Compound & Symmetry & Method & Remark & Result \\
\hline
CsZnAs & C2/m & DFT (PBEsol) & - & incompressibility 21 GPa \\
Zn$_{2}$Sc$_{3}$InO$_{8}$ & #166 & DFT (PBEsol) & - & C33 263.1 GPa; C44 59.03 GPa; Poisson's ratio (Hill) 0.307; isotropic aggregate V$_{P}$ 7.063 km s⁻¹; polycrystalline transverse sound velocity 3.725 km s⁻¹; Θ$_{D}$ (elastic) 542.1 K \\
Ba$_{4}$CaBi$_{2}$O$_{2}$ & #123 & MACE-MPA-0 (machine-learned potential) & - & E$_{form}$ -1.73 eV atom⁻¹ \\
CsCu$_{2}$VS$_{4}$ & #40 & r2SCAN meta-GGA & - & reciprocal of the direction-averaged inverse hole effective mass 1.511 m0; highest Γ-point phonon frequency of the simulation cell 482.6 cm^-1 \\
InSn & #12 & r2SCAN meta-GGA & - & volume 26.9 A^3/atom \\
Ti$_{2}$Rh$_{2}$CoNi$_{3}$ & #69 & r2SCAN meta-GGA & - & volume 12.4 A^3/atom \\
ZrPdCu$_{4}$ & #216 & r2SCAN meta-GGA & without LO-TO splitting & highest optical phonon frequency at Γ 342 cm^-1 \\
TiNb$_{3}$S$_{5}$Se$_{3}$ & #156 & r2SCAN+rVV10 & - & calculated band gap E$_{g}$ 0.00 eV \\